DFT results

Formula; Space group; Functional; Remark; ΔHf [eV per atom]
cubic BaPbScTiO6; F-43m, no. 216; SevenNet-l3i5 (machine-learned potential); -; -2.57
tetragonal TaAg6Sb; P4/mmm, no. 123; hybrid DFT (HSE06); doubtful: it relaxed to a cell whose proportions differ from the given one's by over 8%; 0.31
MgCdPd4Ga2; P4/mmm; MACE-MPA-0 (machine-learned potential); -; -0.60
trigonal Nb10Sn7; P-31m, no. 162; hybrid DFT (HSE06); -; -0.17
orthorhombic Ba3GaAlSn2; Imm2, no. 44; DFT (r2SCAN); -; -0.70
monoclinic Sn3Si3N8; C2, no. 5; MS2; doubtful: it includes the strain energy of another functional's geometry; -0.38
VCo3Se6; R-3; DFT (r2SCAN); -; -0.52
hexagonal PdAg3; P6_3/mmc, no. 194; SCAN; doubtful: it includes the strain energy of another functional's geometry; -0.05
rhombohedral In2SeS; R3m, no. 160; DFT (LDA); -; -0.54
monoclinic Au2Cu3; C2/m, no. 12; DFT (PBEsol); -; -0.04
hexagonal UCoGe; P6_3/mmc, no. 194; DFT (PBEsol); -; -0.31
monoclinic Cu2Ti3O8; C2/m, no. 12; DFT (r2SCAN); -; -2.49
CaAg4P2; Cmmm; DFT (PBEsol); -; -0.34
trigonal NbW3S3Se5; P3m1, no. 156; MACE-MPA-0 (machine-learned potential); doubtful: it includes the strain energy of another functional's geometry; -0.69
rhombohedral Ga4NAs2Sb; R3m, no. 160; hybrid DFT (HSE06); doubtful: it includes the strain energy of another functional's geometry; -0.11
rhombohedral Hg2Cd3S4Te; R3m, no. 160; DFT (r2SCAN); -; -0.52
cubic Sr2NiReO6; Fm-3m, no. 225; DFT (r2SCAN); -; -2.31
orthorhombic Y2PbSi; Amm2, no. 38; WC; -; -0.66
trigonal SrCdCu2As2; P-3m1, no. 164; WC; doubtful: it includes the strain energy of another functional's geometry; -0.41
tetragonal Pb2BiTaO6; P4/mmm, no. 123; MACE-MPA-0 (machine-learned potential); -; -1.69
Mg2ZrSnO6; R3; RPA@r²SCAN; -; -2.88
trigonal silver aluminum diselenide; P3m1, no. 156; RPA@r²SCAN; -; -0.71
orthorhombic Pt2FeSi; Fmmm, no. 69; PET-OMat-S (machine-learned potential); -; -0.44
monoclinic RhTeCl; C2/m, no. 12; rev-vdW-DF2; -; -0.58